Calculated properties

1. AlBN2 [Pc], (010) surface, 5.6 Å film: r²SCAN surface formation energy 2.42 J m-2
2. Ni7Pt3 [Pmm2], (110)-oriented surface, 8.4 Å slab: LDA (remark: doubtful: it includes the strain energy of another functional's geometry) surface formation energy 2.58 J m-2
3. CrFe2V [F-43m], (110)-oriented surface, 6.0 Å slab: AM05 (remark: doubtful: it includes the strain energy of another functional's geometry) surface formation energy 3.24 J m-2
4. YScAg4 [P4/mmm], (110) surface, 10.1 Å film: r2SCAN+rVV10 surface formation energy 1.29 J m-2
5. Cs2CaCd2S4 [C2/m], (010) surface, 8.4 Å film: MS1 (remark: doubtful: it includes the strain energy of another functional's geometry) surface formation energy 0.49 J m-2
6. Pt2Sn5 [R-3m], (10-11)-oriented surface, 3.9 Å slab: r²SCAN surface formation energy 0.59 J m-2
7. hexagonal SnTi3, (10-10)-oriented surface, 15.2 Å slab: PET-OMat-S (machine-learned potential) surface formation energy 1.36 J m-2
8. ordered Cd0.4Zn0.6S0.8Se0.2 [Imm2], (010)-oriented surface, 7.9 Å slab: HISS (remark: doubtful: it includes the strain energy of another functional's geometry) surface formation energy 0.45 J m-2
9. F2O2Rb [C2/m], (100)-oriented surface, 6.7 Å slab: GGA-PBEsol surface formation energy 0.03 J m-2
10. BaGePtSr [R3m], (11-20)-oriented surface, 11.0 Å slab: SevenNet-l3i5 (machine-learned potential) surface formation energy 0.45 J m-2
11. Hf2Se3 [C2/c], (010)-oriented surface, 5.6 Å slab: GGA-PBEsol surface formation energy 0.83 J m-2
12. AsAuTe [C2/m], (100)-oriented surface, 11.5 Å slab: r2SCAN+rVV10 (remark: doubtful: it includes the strain energy of another functional's geometry) surface formation energy 0.55 J m-2
13. Mg2Pd3Zn4 [C2/m], (010) surface, 7.8 Å film: HSE (remark: doubtful: it includes the strain energy of another functional's geometry) surface formation energy 1.20 J m-2
14. AlGa2P2Sb [Cm], (010)-oriented surface, 8.0 Å slab: MACE-MPA-0+D3(BJ) (machine-learned potential) surface formation energy 0.84 J m-2
15. La6Ru2Zn [C2/m], (010)-oriented surface, 10.5 Å slab: HSE (remark: doubtful: it includes the strain energy of another functional's geometry) surface formation energy 0.73 J m-2
16. FeTi2O5 [Cmcm], (001) surface, 10.0 Å film: GGA-PBEsol surface formation energy 1.12 J m-2
17. FePdSi2Y [I-4m2], (100)-oriented surface, 7.9 Å slab: r²SCAN (remark: doubtful: it includes the strain energy of another functional's geometry) surface formation energy 1.80 J m-2
18. FePt3Ga [C2/c], (010) surface, 21.7 Å film: TM (remark: doubtful: it includes the strain energy of another functional's geometry) surface formation energy 2.39 J m-2
19. NiPd3 [P6_3/mmc], (0001)-oriented surface, 8.8 Å slab: SCAN+rVV10 (remark: doubtful: it includes the strain energy of another functional's geometry) surface formation energy 1.46 J m-2
20. ScRu2CoGa4 [R-3m], (11-20) surface, 6.4 Å film: r2SCAN+rVV10 (remark: doubtful: it includes the strain energy of another functional's geometry) surface formation energy 1.79 J m-2
21. YbAgBi [P63mc], (10-10) surface, 8.3 Å film: r²SCAN surface formation energy 0.84 J m-2
22. Ag2HgSeSiTe3 [Cm], (010)-oriented surface, 8.8 Å slab: HSE surface formation energy 0.24 J m-2
23. Co2Cr [Cmcm], (010)-oriented surface, 6.4 Å slab: r²SCAN (remark: doubtful: it includes the strain energy of another functional's geometry) surface formation energy 2.68 J m-2
24. La3P2Pt3 [Cmcm], (001)-oriented surface, 7.7 Å slab: HSE (remark: doubtful: it includes the strain energy of another functional's geometry) surface formation energy 1.14 J m-2